First-principles data

We ran r2SCAN+rVV10 on the reaction [C2H3O2]* + Ru(chd)(CO)3 → [C2H3O2]Ru(chd)(CO)2* + CO (Ru(chd)(CO)3 = tricarbonyl(1,3-cyclohexadiene)ruthenium) at a full inhibitor layer of acetic acid (bound by AcOH → C2H3O2* + ½ H2; 6.7 per nm²) on clean (111) surface of copper (1.48 nm² supercell) (remark: not checked against measurements) and found that its ΔE_rxn (separated reactants → adsorbed products) is 1.14 eV and its reaction energy between isolated reactants and isolated products is 1.15 eV.